Simulation summary

With DFT-r2SCAN, we obtain for LaZn9In2 (space group R-3m) a bare conduction-electron plasma energy E_p of 4.99 eV, a minimum unscreened plasma energy over polarizations of 3.98 eV, a lowest volume plasmon energy E_p of 11.97 eV, a −ε_1/ε_2 at 633 nm of 0.74, an absorptance averaged over the solar spectrum in the opaque limit of 23 % and a light transmittance τ_v of a 10 nm layer of 12 %.

Calculations on Sc3NiSi2 (space group Pnma) with DFT-r2SCAN yield a bare conduction-electron plasma energy E_p of 1.80 eV, a minimum unscreened plasma energy over polarizations of 1.45 eV, a lowest volume plasmon energy E_p of 15.64 eV, a −ε_1/ε_2 at 633 nm of 0.02, an absorptance averaged over the solar spectrum in the opaque limit of 47 % and a light transmittance τ_v of a 10 nm layer of 31 %.

Calculations on Sc2Cu2Zn3 (space group C2/m) with DFT-r2SCAN yield a bare conduction-electron plasma energy E_p of 3.85 eV, a minimum unscreened plasma energy over polarizations of 2.99 eV, a lowest volume plasmon energy E_p of 13.19 eV, a −ε_1/ε_2 at 633 nm of 0.45, an absorptance averaged over the solar spectrum in the opaque limit of 36 % and a light transmittance τ_v of a 10 nm layer of 30 %.

With DFT-r2SCAN, we obtain for Sn2GaBa (space group No. 11) a bare conduction-electron plasma energy E_p of 3.90 eV, a minimum unscreened plasma energy over polarizations of 1.21 eV, a lowest volume plasmon energy E_p of 11.25 eV, an absorptance averaged over the solar spectrum in the opaque limit of 45 %, a light transmittance τ_v of a 10 nm layer of 19 % and a hyperbolic spectral bandwidth Δ(ħω) of 0.72 eV.

With DFT-r2SCAN, we obtain for PbCuDy (space group No. 194) a bare conduction-electron plasma energy E_p of 3.16 eV, a minimum unscreened plasma energy over polarizations of 2.24 eV, a lowest volume plasmon energy E_p of 13.27 eV, a −ε_1/ε_2 at 633 nm of 0.25, an absorptance averaged over the solar spectrum in the opaque limit of 46 % and a light transmittance τ_v of a 10 nm layer of 33 %.

With DFT-r2SCAN, we obtain for Ga2CuSrSi (space group No. 44) a bare conduction-electron plasma energy E_p of 4.60 eV, a minimum unscreened plasma energy over polarizations of 3.28 eV, a lowest volume plasmon energy E_p of 13.66 eV, an absorptance averaged over the solar spectrum in the opaque limit of 45 %, a light transmittance τ_v of a 10 nm layer of 21 % and a hyperbolic spectral bandwidth Δ(ħω) of 0.07 eV.

With DFT-r2SCAN, we obtain for Zn3CuCa (space group No. 63) a bare conduction-electron plasma energy E_p of 6.51 eV, a minimum unscreened plasma energy over polarizations of 5.84 eV, a lowest volume plasmon energy E_p of 11.05 eV, a −ε_1/ε_2 at 633 nm of 1.9, an absorptance averaged over the solar spectrum in the opaque limit of 18 % and a light transmittance τ_v of a 10 nm layer of 34 %.

Calculations on PdAgSe4 (space group No. 13) with DFT-r2SCAN yield a bare conduction-electron plasma energy E_p of 2.58 eV, a minimum unscreened plasma energy over polarizations of 2.28 eV, a lowest volume plasmon energy E_p of 18.38 eV, an absorptance averaged over the solar spectrum in the opaque limit of 57 %, a light transmittance τ_v of a 10 nm layer of 30 % and a hyperbolic spectral bandwidth Δ(ħω) of 0.00 eV.